Simulation summary

Formula	Case	Functional	Effective coordination number of Si	Mean bond length at Si sites [angstrom]	Effective coordination number of N	Mean bond length at N sites [angstrom]
Mg+Si co-substituted Al₀.₆₇Sc₀.₃₃N in the zinc blende structure (cation site fractions: Mg 8.33%, Si 8.33%)	stress-free, one quasi-random Al24Sc16Si4Mg4N48 cell	r²SCAN+rVV10	3.9	1.779	3.6	1.936